Calculated properties

We ran r2SCAN+rVV10 on bis(N,N'-diisopropylacetamidinato)magnesium adsorbed on hydroxylated α-Al2O3(0001), with 15.3 bridging OH per nm² (coverage 0.73 per nm², intact) and found that its minimum Mg-O distance between adsorbate Mg and surface O is 2.16 Å, its shortest H···N hydrogen-bond distance (surface O-H donor) is 2.09 Å, its largest change in d(Mg–N) from the free to the adsorbed molecule is 0.217 Å, its largest change in d(C–N) from the free to the adsorbed molecule is 0.023 Å and its largest adsorption-induced change in C-C bond length is -0.010 Å.

When MgCp2 adsorbed on amorphous SiO2 with 4.1 OH per nm² (coverage 0.69 per nm², intact) is calculated with r2SCAN+rVV10 (remark: partly dissociated, with a bond stretched by over 18%; one small patch, and a learned potential made the glass; the surface is metastable, as it has a lower form), the minimum Mg-O distance between adsorbate Mg and surface O is 2.04 Å, the largest change in d(Mg–C) from the free to the adsorbed molecule is 1.261 Å and the largest adsorption-induced change in C-C bond length is -0.018 Å.

We ran r2SCAN+rVV10 on MgCp2 adsorbed on amorphous HfO2 with 6.7 OH per nm² (coverage 0.84 per nm², intact) (remark: partly dissociated, with a bond stretched by over 18%; one small patch, and a learned potential made the glass) and found that its minimum Mg-O distance between adsorbate Mg and surface O is 2.03 Å, its largest change in d(Mg–C) from the free to the adsorbed molecule is 1.411 Å and its largest adsorption-induced change in C-C bond length is -0.015 Å.